| Crystal | System | Theory | Remark | Work function shift relative to the uncoated surface, from the vacuum potential step in the absence of band bending [eV] |
|---|---|---|---|---|
| bare (101̄0) surface of AlN | ordered monolayer of the thiol C11H25NS (R-SH → RS* + H*, R = 11-aminoundecyl, H* on a surface anion), coverage 4.32 molecules nm⁻², 2 per surface cell | rev-vdW-DF2 | this kind of calculation missed its lab check; such changes were mostly too negative | -0.59 |
| hydroxylated monoclinic ZrO2(-111), with 4.5 bridging OH per nm² | ordered monolayer of the silanetriol C8H20O3Si (O-H* + R-Si(OH)3 → O-Si(OH)2R* + H2O, R = octyl), 4.51 molecules per nm², 2 per cell | BEEF-vdW on rev-vdW-DF2 geometries | this kind of calculation missed its lab check; such changes were mostly too negative; the silanes aren't cross-linked; includes a rearrangement of the surface | 0.05 |